DFT results

At the r2SCAN level, vanadium (V, which isn't a vacancy) on Si's site in diamond cubic Si (Fd-3m) shows a distance from the V atom to its nearest neighbour, Si (charge -1) of 2.41 Å and a displacement of the V atom from the lattice site (charge -1) of 0.11 Å.